r2SCAN+rVV10 gives a TiN (100)/BaSnF6 (11-20) stack a minimum distance across the interface d_min of 1.94 angstrom and an interface dipole of -1.56 eV. r2SCAN+rVV10 predicts that a Pd (100)/LaSeF (10-10) stack (remark: this method failed a lab check: work of separation) has a work of interfacial separation of 0.562 J/m^2. r2SCAN+rVV10 gives a Ti2N (110)/rhombohedral CuAlO2 (01-12) stack, fit 2 a minimum distance across the interface d_min of 1.93 angstrom and an interface dipole of -0.183 eV. r2SCAN+rVV10 with HSE06 band edges gives the ε-GaSe (0001)/BaO2 (110) interface, fit 2 a valence band offset Ev(GaSe) − Ev(BaO2) of -0.221 eV and a conduction band offset Ec(GaSe) − Ec(BaO2) of -2.30 eV.